DFT results

non-crystalline In-Nb oxide with In and Nb in a 5:1 molar ratio
functional: r²SCAN
remark: a learned potential made the glass; not checked against measurements
fraction of 5-fold coordinated Nb atoms: 28 %
fraction of 6-fold coordinated Nb atoms: 67 %
fraction of 7-fold coordinated Nb atoms: 5 %